Simulation summary

[HSE] α-Al2O3 [R-3c, #167], oxygen-gallium pair (O_i–Ga_Al), in its lowest form at each charge (remark: not checked against measurements): relaxation volume of the defect with charge 0 = 10.6 Å^3, formation energy sensitivity to equibiaxial tensile strain in the (001) plane for the defect with charge 0, ∂E_form/∂ε = -318 meV/%, minimum ∂E_form/∂ε over orientations, uniaxial tension along [100] with lateral relaxation, charge state 0 = -145 meV/%, highest slope of formation energy vs. tensile strain among defect orientations, uniaxial stress along [100], charge 0 = -71 meV/%
[DD-r²SCAN] 4H-SiC, carbon-boron pair (C_i–B_Si), in its lowest form at each charge (remark: not checked against measurements): relaxation volume at charge -1, Fermi level at the top of the valence band = 2.1 Å^3, relaxation volume in charge state -1 with the Fermi level at the conduction band minimum = 1.7 Å^3, rate of change of the formation energy with equibiaxial tensile strain in (001), charge -1, Fermi level at the top of the valence band = 22 meV/%, minimum ∂E_form/∂ε over orientations, uniaxial tension along [100] with lateral relaxation, charge state -1, Fermi level at E_v = -58 meV/%, maximum strain derivative of the defect formation energy over orientations, uniaxial tension along [100], charge state -1, Fermi level at the VBM = 141 meV/%
[DD-r²SCAN] wurtzite GaN [P63mc], As on N's site next to Fe on Ga's site, in its lowest form at each charge (remark: not checked against measurements): relaxation volume at charge -1, Fermi level at the top of the valence band = 18.6 Å^3, relaxation volume in charge state -1 with the Fermi level at the conduction band minimum = 12.6 Å^3, rate of change of the formation energy with equibiaxial tensile strain in (001), charge -1, Fermi level at the top of the valence band = -365 meV/%, minimum ∂E_form/∂ε over orientations, uniaxial tension along [100] with lateral relaxation, charge state -1, Fermi level at E_v = -131 meV/%, maximum strain derivative of the defect formation energy over orientations, uniaxial tension along [100], charge state -1, Fermi level at the VBM = -119 meV/%
[DD-r²SCAN] hexagonal La2O3, silicon-nitrogen pair (Si_La–N_O), in its lowest form at each charge (remark: not checked against measurements): relaxation volume of the defect with charge 0 = -3.1 Å^3, formation energy sensitivity to equibiaxial tensile strain in the (001) plane for the defect with charge 0, ∂E_form/∂ε = 239 meV/%, minimum ∂E_form/∂ε over orientations, uniaxial tension along [100] with lateral relaxation, charge state 0 = 41 meV/%, highest slope of formation energy vs. tensile strain among defect orientations, uniaxial stress along [100], charge 0 = 49 meV/%
[HSE] diamond (C), beryllium-arsenic pair (Be_C–As_C), in its lowest form at each charge: relaxation volume at charge +1, Fermi level at the top of the valence band = 10.7 Å^3, relaxation volume in charge state +1 with the Fermi level at the conduction band minimum = 11.6 Å^3, rate of change of the formation energy with equibiaxial tensile strain in (001), charge +1, Fermi level at the top of the valence band = -553 meV/%, minimum ∂E_form/∂ε over orientations, uniaxial tension along [110] with lateral relaxation, charge state +1, Fermi level at E_v = -404 meV/%, maximum strain derivative of the defect formation energy over orientations, uniaxial tension along [110], charge state +1, Fermi level at the VBM = -144 meV/%
[r²SCAN] monoclinic ZrO2, tantalum in an interstitial position (Ta_i), in the lowest form on its migration path (remark: a rival form or path lies close; not checked against measurements): relaxation volume at charge +2, Fermi level at the top of the valence band = 16.4 Å^3, relaxation volume in charge state +2 with the Fermi level at the conduction band minimum = 16.6 Å^3
[r²SCAN] baddeleyite-type HfO2, sulfur-niobium pair (S_O–Nb_Hf), in its lowest form at each charge (remark: not checked against measurements): relaxation volume at charge -1, Fermi level at the top of the valence band = 5.3 Å^3, relaxation volume in charge state -1 with the Fermi level at the conduction band minimum = 4.5 Å^3
[r²SCAN] β-Si3N4, iron replacing silicon (Fe_Si), in its lowest form at each charge (remark: the spin is unsure; a doubtful electronic state; not checked against measurements): relaxation volume of the defect with charge 0 = 5.1 Å^3
[r²SCAN] Ta2C [P-3m1, #164], Cl trapped at a vacancy of C, Cl next to 6 Ta (remark: rough, from a coarse k-mesh): defect relaxation volume = 8.5 Å^3
[r²SCAN] diamond cubic Si, fluorine-bismuth pair (F_i–Bi_Si), in its lowest form at each charge (remark: the pair may not be bound): relaxation volume at charge +2, Fermi level at the top of the valence band = 29.5 Å^3, relaxation volume in charge state +2 with the Fermi level at the conduction band minimum = 23.9 Å^3, (dE_f/dε_∥)_min over orientations, (001) biaxial strain, tension positive, q = +2, E_F = E_VBM = -230 meV/%, (dE_f/dε_∥)_max over orientations, (001) biaxial strain, tension positive, q = +2, E_F = E_VBM = -219 meV/%, minimum ∂E_form/∂ε over orientations, uniaxial tension along [110] with lateral relaxation, charge state +2, Fermi level at E_v = -150 meV/%, maximum strain derivative of the defect formation energy over orientations, uniaxial tension along [110], charge state +2, Fermi level at the VBM = -63 meV/%
[HSE] rutile GeO2, silver in an interstitial position (Ag_i), in the lowest form on its migration path (remark: not checked against measurements): relaxation volume at charge +2, Fermi level at the top of the valence band = 24.4 Å^3, relaxation volume in charge state +2 with the Fermi level at the conduction band minimum = 41.3 Å^3
[DD-r²SCAN] sphalerite-type CdTe, hydrogen-vacancy pair (H_i–V_Cd), in its lowest form at each charge (remark: not checked against measurements): relaxation volume at charge -1, Fermi level at the top of the valence band = -17.5 Å^3, relaxation volume in charge state -1 with the Fermi level at the conduction band minimum = -30.8 Å^3, rate of change of the formation energy with equibiaxial tensile strain in (001), charge -1, Fermi level at the top of the valence band = 30 meV/%, minimum ∂E_form/∂ε over orientations, uniaxial tension along [110] with lateral relaxation, charge state -1, Fermi level at E_v = 11 meV/%, maximum strain derivative of the defect formation energy over orientations, uniaxial tension along [110], charge state -1, Fermi level at the VBM = 19 meV/%
[DD-r²SCAN] zinc-blende GaAs [F-43m], Mo on Ga's site, in its lowest form at each charge: relaxation volume at charge +1, Fermi level at the top of the valence band = 5.3 Å^3, relaxation volume in charge state +1 with the Fermi level at the conduction band minimum = 23.6 Å^3, rate of change of the formation energy with equibiaxial tensile strain in (001), charge +1, Fermi level at the top of the valence band = -29 meV/%, dE_f/dε (uniaxial stress ∥ [110], tensile ε > 0, q = +1, E_F = E_VBM) = -14 meV/%
[r²SCAN] Ta [Im-3m, #229], B trapped at a vacancy, B next to 9 Ta (remark: rough, from a coarse k-mesh): defect relaxation volume = -8.3 Å^3
[r²SCAN] BN [F-43m, #216], sulfur-carbon pair (S_N–C_N), in its lowest form at each charge (remark: not checked against measurements): relaxation volume at charge +1, Fermi level at the top of the valence band = 11.1 Å^3, relaxation volume in charge state +1 with the Fermi level at the conduction band minimum = 11.6 Å^3, (dE_f/dε_∥)_min over orientations, (001) biaxial strain, tension positive, q = +1, E_F = E_VBM = -454 meV/%, (dE_f/dε_∥)_max over orientations, (001) biaxial strain, tension positive, q = +1, E_F = E_VBM = -373 meV/%, minimum ∂E_form/∂ε over orientations, uniaxial tension along [110] with lateral relaxation, charge state +1, Fermi level at E_v = -231 meV/%, maximum strain derivative of the defect formation energy over orientations, uniaxial tension along [110], charge state +1, Fermi level at the VBM = -145 meV/%
[r²SCAN] CoSi2 [Fm-3m, #225], Hf on Si's site near Si on Co's site: relaxation volume V_rel calculated with a supercell of 192 lattice sites = 19.6 Å^3, shortest defect–Co distance = 2.38 Å, QTAIM charge of the Hf defect atom = 1.54 e
[DD-r²SCAN] wurtzite AlN [P63mc], Ga on Al's site next to S on N's site, in its lowest form at each charge (remark: not checked against measurements): relaxation volume at charge +1, Fermi level at the top of the valence band = 13.7 Å^3, relaxation volume in charge state +1 with the Fermi level at the conduction band minimum = 20.7 Å^3, rate of change of the formation energy with equibiaxial tensile strain in (001), charge +1, Fermi level at the top of the valence band = -171 meV/%, minimum ∂E_form/∂ε over orientations, uniaxial tension along [100] with lateral relaxation, charge state +1, Fermi level at E_v = -65 meV/%, maximum strain derivative of the defect formation energy over orientations, uniaxial tension along [100], charge state +1, Fermi level at the VBM = -59 meV/%
[r²SCAN] HfZrO4 [Pc, #7], vacancy-tantalum pair (V_Zr–Ta_Hf), an ordered alloy, in its lowest form at each charge (remark: not checked against measurements): relaxation volume at charge -1, Fermi level at the top of the valence band = 1.0 Å^3, relaxation volume in charge state -1 with the Fermi level at the conduction band minimum = -1.1 Å^3, rate of change of the formation energy with equibiaxial tensile strain in (001), charge -1, Fermi level at the top of the valence band = 115 meV/%, dE_f/dε (uniaxial stress ∥ [100], tensile ε > 0, q = -1, E_F = E_VBM) = 87 meV/%
[r²SCAN] Ta5N6 [P6_3/mcm, #193], fluorine in an interstitial position (F_i), most stable site, F next to 6 N and 2 Ta (remark: the real crystal is probably full of vacancies, unlike this ideal one; rough, from a coarse k-mesh): defect relaxation volume = 6.8 Å^3
[RPBE] cubic TaC, vacancy-indium pair (V_Ta–In_Ta), in the lowest form on its migration path (remark: a rival form or path lies close; not checked against measurements): defect relaxation volume = 1.9 Å^3
[r²SCAN] diamond-cubic Ge [Fd-3m], In on Ge's site next to a vacancy of Ge, in its lowest form at each charge: relaxation volume at charge -2, Fermi level at the top of the valence band = -14.4 Å^3, relaxation volume in charge state -2 with the Fermi level at the conduction band minimum = -29.3 Å^3, (dE_f/dε_∥)_min over orientations, (001) biaxial strain, tension positive, q = -2, E_F = E_VBM = 64 meV/%, (dE_f/dε_∥)_max over orientations, (001) biaxial strain, tension positive, q = -2, E_F = E_VBM = 94 meV/%, minimum ∂E_form/∂ε over orientations, uniaxial tension along [110] with lateral relaxation, charge state -2, Fermi level at E_v = -50 meV/%, maximum strain derivative of the defect formation energy over orientations, uniaxial tension along [110], charge state -2, Fermi level at the VBM = 112 meV/%
[DD-r²SCAN] rutile SnO2 [P4_2/mnm, #136], cobalt replacing tin (Co_Sn), in its lowest form at each charge (remark: not checked against measurements): relaxation volume at charge -1, Fermi level at the top of the valence band = -3.7 Å^3, relaxation volume in charge state -1 with the Fermi level at the conduction band minimum = -12.3 Å^3
[DD-r²SCAN] α-quartz SiO2 [P3221], N on O's site next to Zr on Si's site, in its lowest form at each charge (remark: depends on the cell's size; not checked against measurements): relaxation volume at charge +1, Fermi level at the top of the valence band = 10.4 Å^3, relaxation volume in charge state +1 with the Fermi level at the conduction band minimum = 31.0 Å^3, rate of change of the formation energy with equibiaxial tensile strain in (001), charge +1, Fermi level at the top of the valence band = -110 meV/%, minimum ∂E_form/∂ε over orientations, uniaxial tension along [100] with lateral relaxation, charge state +1, Fermi level at E_v = -117 meV/%, maximum strain derivative of the defect formation energy over orientations, uniaxial tension along [100], charge state +1, Fermi level at the VBM = 55 meV/%
[r²SCAN] CoTi [Pm-3m, #221], C trapped at a vacancy of Co, C next to 2 Co and 4 Ti (remark: run without spin, though r2SCAN and PBEsol would make the crystal ferromagnetic; rough, from a coarse k-mesh): defect relaxation volume = 7.8 Å^3
[HSE] zincblende AlAs, zinc replacing aluminum (Zn_Al), in its lowest form at each charge (remark: not checked against measurements): relaxation volume of the defect with charge 0 = 0.9 Å^3, formation energy sensitivity to equibiaxial tensile strain in the (001) plane for the defect with charge 0, ∂E_form/∂ε = -5 meV/%, minimum ∂E_form/∂ε over orientations, uniaxial tension along [110] with lateral relaxation, charge state 0 = -24 meV/%, highest slope of formation energy vs. tensile strain among defect orientations, uniaxial stress along [110], charge 0 = 19 meV/%
[r²SCAN] Au [Fm-3m, #225], vacancy-molybdenum pair (V_Au–Mo_Au), in the lowest form on its migration path (remark: the same calculation in PBEsol missed its lab check): defect relaxation volume = -7.6 Å^3
[r²SCAN] ZrSi2 [Cmcm, #63], B_i diffusion, at rest B takes a site of Si and pushes that atom out, at the highest saddle for diffusion in three dimensions, B next to 3 Si and 3 Zr (remark: rough, from a coarse k-mesh): defect relaxation volume = 10.9 Å^3
[HSE] hafnon (HfSiO4), phosphorus-fluorine pair (P_Si–F_O), in its lowest form at each charge (remark: not checked against measurements): relaxation volume at charge -4, Fermi level at the top of the valence band = 17.8 Å^3, relaxation volume in charge state -4 with the Fermi level at the conduction band minimum = 2.0 Å^3, rate of change of the formation energy with equibiaxial tensile strain in (001), charge -4, Fermi level at the top of the valence band = -228 meV/%, minimum ∂E_form/∂ε over orientations, uniaxial tension along [100] with lateral relaxation, charge state -4, Fermi level at E_v = -141 meV/%, maximum strain derivative of the defect formation energy over orientations, uniaxial tension along [100], charge state -4, Fermi level at the VBM = -76 meV/%
[r²SCAN] cubic InP [F-43m, #216], vacancy-selenium pair (V_In–Se_P), in its lowest form at each charge: relaxation volume at charge -2, Fermi level at the top of the valence band = -15.7 Å^3, relaxation volume in charge state -2 with the Fermi level at the conduction band minimum = -43.1 Å^3, rate of change of the formation energy with equibiaxial tensile strain in (001), charge -2, Fermi level at the top of the valence band = 61 meV/%, dE_f/dε (uniaxial stress ∥ [110], tensile ε > 0, q = -2, E_F = E_VBM) = 30 meV/%
[RPBE] Co [Fm-3m], P migration by the interstitial mechanism, ferromagnetic, at the highest saddle for diffusion in three dimensions, P next to 6 Co, host Co displaced off the lattice sites (remark: rough, from a coarse k-mesh): defect relaxation volume = 16.4 Å^3
[HSE] rhombohedral perovskite LaAlO3, nickel replacing aluminum (Ni_Al), in its lowest form at each charge (remark: rough, as the host's stress is far from linear; not checked against measurements): relaxation volume at charge +1, Fermi level at the top of the valence band = -0.8 Å^3, relaxation volume in charge state +1 with the Fermi level at the conduction band minimum = -2.3 Å^3, rate of change of the formation energy with equibiaxial tensile strain in (001), charge +1, Fermi level at the top of the valence band = 7 meV/%, dE_f/dε (uniaxial stress ∥ [100], tensile ε > 0, q = +1, E_F = E_VBM) = 1 meV/%
[r²SCAN] ZrSiO4 [I41/amd], P on Si's site next to a vacancy of O, in its lowest form at each charge (remark: not checked against measurements): relaxation volume of the defect with charge 0 = -0.8 Å^3